First-principles data

- gas-phase MoO2F2···Al(C2H5)3 adduct formed prior to ligand exchange to MoO2(C2H5)F and Al(C2H5)2F, singlet spin state: ωB97X-D3(BJ) entropy at 298 K and 1 bar relative to the separated reactants -193.1 J/(mol K), O-Al distance (additional bond between the two reactants) 1.95 Å, O-Al Mayer bond order (additional bond between the two reactants) 0.46, total Hirshfeld charge on the first reactant's atoms 0.08 e
- clean Mo(110), reaction [C8H17S]* + MoCl5 → Cl* + [C8H17S]MoCl4* at a full inhibitor layer of 1-octanethiol (bound by OctSH → C8H17S* + ½ H2; 5.9 per nm²), 1.54 nm² periodic slab, gas held at 10 Pa: transition-state theory on optB88-vdW//r²SCAN+rVV10 (remark: not checked against measurements; from a constrained structure, not a true saddle; its electronic state is in doubt; the adsorbed precursor is ionized, so this holds only at about one per cell; the top may be a constrained point on the way into the layer; with estimated vibrations) log10 of the net rate per site in s⁻¹, ignoring competing reactions (250 °C) -22.3, log10 of the net rate per site in s⁻¹, ignoring competing reactions (400 °C) -17.5, log10 of the net rate per site in s⁻¹, ignoring competing reactions (550 °C) -14.4
- Ni(EtCp) adsorbed on Ni(111): RPBE//rev-vdW-DF2 (remark: the same calculation in rev-vdW-DF2 missed its lab check) formation energy (against Ni(s), CH4(g) and H2(g)) 7.96 eV
- hydroxylated α-Al2O3(0001), with 15.3 bridging OH per nm², ordered monolayer of the aminosilane C8H21NSi (O-H* + R-SiMe2(NMe2) → O-SiMe2R* + HNMe2, R = butyl), 3.41 molecules per nm², 2 per cell: rev-vdW-DF2 (remark: this kind of calculation missed its lab check; such tilts were far too large) mean tilt of the tails from the surface normal 24 degrees
- NiAl [Pm-3m], under a constant hydrostatic pressure of 4 GPa, in tension along [100], other stresses relaxed, stress and strain counted from the hydrostatic state: r²SCAN strain enthalpy (at 1% tensile strain) 0.4 meV/atom, strain enthalpy (at 2.5% tensile strain) 2.5 meV/atom, strain enthalpy (at 5% tensile strain) 9.0 meV/atom, strain enthalpy (at 7.5% tensile strain) 18.5 meV/atom, strain enthalpy (at 10% tensile strain) 30.3 meV/atom, strain enthalpy (at 12.5% tensile strain) 43.6 meV/atom
- the reaction TiCpCl3* + Al(CH3)2Cl* → TiCpCl2* + Al(CH3)2Cl2* on Al-terminated γ-TiAl(110): r²SCAN+rVV10//rev-vdW-DF2 (remark: this method puts whole depositions too far uphill; the energy of spin polarization is rev-vdW-DF2's; the slab's lower magnetic state isn't used) reaction energy (each species adsorbed separately) -0.80 eV
- La3TiBi5 [P63/mcm], crystal structure from r2SCAN: r²SCAN (remark: without dispersion, so weakly bound layers or chains may lie too far apart) ballistic conductance per area (across the (0001) plane) 0.291 ×10¹⁵ S/m², ballistic conductance per area (across the (10-10) plane) 0.132 ×10¹⁵ S/m², ballistic conductance per area (across the (11-20) plane) 0.133 ×10¹⁵ S/m², ballistic conductance per area (across the (10-11) plane) 0.260 ×10¹⁵ S/m²
- zinc-blende GaAs, N-vacancy pair (N_{As}–V_{As}), net charge -1 e: r²SCAN Bader charge of As (one atom 3.2 Å from the defect's centre) -0.66 e, Bader charge of As (mean over 2 atoms 3.4 Å from the defect's centre) -0.68 e, Bader charge of Ga (one atom 3.8 Å from the defect's centre) 0.88 e, Bader charge of Ga (one atom 4.0 Å from the defect's centre) 0.47 e, Bader charge of Ga (one atom 4.2 Å from the defect's centre) 0.65 e, Bader charge of Ga (one atom 4.3 Å from the defect's centre) 0.64 e
- cubic Y2O3 [Ia-3], As interstitial: G0W0@r²SCAN + r²SCAN relaxation energies (remark: a lower state may be missing; an unsure finite-size correction; the host's gap may be too narrow; not converged with the cell's size; not checked against measurements) transition level above valence band (+5/+3) 0.80 eV, transition level above valence band (+3/+1) 3.10 eV
- reaction Ta((CH3)3CN)(N(CH3)2)2* → Ta(N(CH3)2)2* + (CH3)3CN* on Al-terminated Al3Ta(110): rev-vdW-DF2 (remark: this method missed its lab check; the saddle has no imaginary mode on a rigid slab) activation barrier from the adsorbed reactant 1.25 eV
- reactant complex of the gas-phase reaction Si(CH3)2(N(CH3)2)2 + SiF(OH)(OSiH3)2 → Si(CH3)2(N(CH3)2)(OSiF(OSiH3)2) + HN(CH3)2, singlet; second reactant: a molecular model of a silanol beside a fluoride; surface modeled: silica: PW6B95-D3(BJ)//ωB97X-D3(BJ) (remark: not checked against measurements) enthalpy at 298 K relative to the separated reactants -48.1 kJ/mol
- single Mo adatom on Ru(0001) with 0.25 ML Ag substituted into the top layer: r²SCAN+rVV10 (remark: not checked against measurements; the program warned about an electronic state; the slab's magnetism may be an artefact; the added element's arrangement is assumed) hopping diffusion barrier in the easiest direction 2.128 eV
- Al(N(CH3)2)2Cl* → Al(N(CH3)2)2* + Cl* on the Al-terminated RuAl(100) surface: harmonic transition-state theory on r²SCAN+rVV10//rev-vdW-DF2 (remark: the same calculation in rev-vdW-DF2 missed its lab check on barriers) log10 of the forward rate constant in s⁻¹ (200 °C) 4.6, log10 of the forward rate constant in s⁻¹ (300 °C) 6.1, log10 of the forward rate constant in s⁻¹ (400 °C) 7.2, log10 of the backward rate constant in s⁻¹ (300 °C, per site at unit coverages) 11.5, log10 of the reaction probability per collision from the gas (300 °C) 0.0
- β-Si3N4, Sn interstitial, lowest-energy state along the hop path: r²SCAN (remark: not checked against measurements) relaxation volume (charge +2, Fermi level at the valence band top) 7.5 Å³, relaxation volume (charge +2, Fermi level at the conduction band bottom) 12.1 Å³
- antipolar Pbca ZrO2 (210) slab in vacuum (8 cation layers), indexed with a = 10.1 Å, b = 5.3 Å, c = 5.1 Å, no adsorbates: r²SCAN+rVV10 (remark: not checked against measurements) surface stress along the cell's 5.08 Å edge (positive if tensile) -2.64 N/m, surface stress perpendicular to the cell's 5.08 Å edge (positive if tensile) 0.61 N/m, magnitude of the shear surface stress along the cell's 5.08 Å edge 0.00 N/m
- polar o-Hf0.5Zr0.5O2 with 6.25% of the cations replaced by Y and 1.56% of the O sites left vacant as compensation, polar-phase (001) in-plane lattice, ε_∥ = -1%, this phase in its lowest-energy epitaxial orientation, single quasirandom Hf15Zr15Y2O63 supercell: r²SCAN+rVV10 effective coordination number of Y 6.4, mean bond length of Y 2.248 Å, effective coordination number of Hf 6.7, mean bond length of Hf 2.124 Å, effective coordination number of Zr 6.6, mean bond length of Zr 2.134 Å
- amorphous oxide of In and Zn in the atomic ratio 2:1, O atom (of a hydroxyl; neighbours Zn at 1.98 Å (which has 4 O), Zn at 2.15 Å (5 O), In at 2.30 Å (5 O); H at 0.968 Å; 0.97 Å from the defect) at interstitial H (charge -1; as a hydroxyl; nearest metals Zn at 2.3 Å, Zn at 2.5 Å, In at 2.7 Å, In at 2.9 Å and In at 2.9 Å): HSE06 on r²SCAN geometries (remark: such values missed their lab check; a learned potential made the glass; it may ionize in a larger cell; metals trap two of the electrons, and in HSE06 such forms are almost never as stable as charge +1; includes a lasting rearrangement of the glass) quadrupole coupling C_Q of ¹⁷O -6.36 MHz, field-gradient asymmetry η 0.34
- hydroxylated monoclinic HfO2(-111), with 2.3 terminal OH and 2.3 bridging OH per nm², C atom (bonded to 3 F and C; one of 2 alike) of intact adsorbed hexafluoroacetylacetone (enol), coverage 0.76 per nm²: HSE06 ΔSCF on r²SCAN+rVV10 geometries (remark: not checked against measurements; at best metastable, as a reacted form is lower; a bond of the surface opens) core-level C 1s binding-energy shift (relative to C bonded to 3 F and C in gaseous Hhfac, 1.34, 1.34, 1.34 and 1.52 Å from its heavy neighbours) -1.58 eV
- hydrolysis of Ga(OH)2(H2O)–AsH2 (a cluster mimicking GaAs) at the Ga–As bond promoted by NH3(aq), hydrolysis in 1 M etchant with 3 extra explicit solvent waters: PBE0-D3(BJ)/SMD//B3LYP-D4 (remark: this method missed its lab check; in ωB97M-V/SMD it lies below a neighboring minimum, so is no barrier from that side; includes the metal's uptake of water; the metal may hold too few waters) Gibbs energy of the second transition state relative to the separated reactants (Ga-As breaks, 25 °C) 37.1 kJ/mol
- amorphous oxide of In and Zn in the atomic ratio 5:1, O atom (bonded to 4 In; 3.84 Å from the defect) at an O vacancy holding one H (charge +1; as H on metal; the missing O was bonded to 4 In; nearest metals In at 2.2 Å, In at 2.3 Å, In at 2.5 Å, In at 2.7 Å and Zn at 2.9 Å): r²SCAN (remark: not checked against measurements; a learned potential made the glass; without the cell's charged background, about 0.2 eV higher per unit of positive charge; with the core hole its sign may differ) initial-state O 1s binding-energy shift (relative to its element's mean in the defect-free film) 0.20 eV, initial-state O 1s binding-energy shift (relative to the same atom without the defect) 0.12 eV
- SrZn2 [Imma], r2SCAN-relaxed structure, a < c < b: LAK ballistic conductance per area (across the (111) plane) 0.382 ×10¹⁵ S/m²
- SiCl* on Ni-terminated δ-Ni2Si(100) (b < a < c), supercell area of 1.05 nm²: RPBE//rev-vdW-DF2 (remark: not checked against measurements; at best metastable in rev-vdW-DF2) mean formation energy per adsorbate (11.5 per nm², against SiH4(g), HCl(g) and H2(g)) -0.50 eV
- Ti2N [P42/mnm], F trapped at a vacancy of N, F next to 6 Ti: RPBE on rescaled r²SCAN geometries (remark: not checked against measurements) binding energy of interstitial F to the vacancy (positive if they attract, without zero-point energy) 0.72 eV, binding energy of interstitial F to the vacancy (positive if they attract, with zero-point energy from r2SCAN) 0.71 eV
- AlN(10-10) with coadsorbed NH2 (one on each surface Al) and H (one on each surface N), etch step *Al + *NH2 + HCl(g) → *Al-Cl + NH3(g) (HCl turning NH2 into NH3), cell area 0.93 nm²: r²SCAN+rVV10 highest occupied level of the slab (before the step, relative to vacuum) -5.28 eV, lowest unoccupied level of the slab (before the step, relative to vacuum) -1.14 eV, highest occupied level of the slab (after the step, with any gaseous product gone, relative to vacuum) -5.61 eV, lowest unoccupied level of the slab (after the step, with any gaseous product gone, relative to vacuum) -1.54 eV